Calculated properties

formula, symmetry, functional, result
K3NdHo2Te6, C2/m, r²SCAN+rVV10, volume per atom 35.3 Å3/atom
tetragonal YFe(AsO4)2, #119, r²SCAN+U, B/G 2.35; longitudinal sound velocity 6.81 km s⁻¹; shear wave velocity 3.55 km s⁻¹; mean sound speed 3.97 km s⁻¹; Debye temperature 516 K; minimal lattice thermal conductivity (k_min) 1.5 W/(m·K)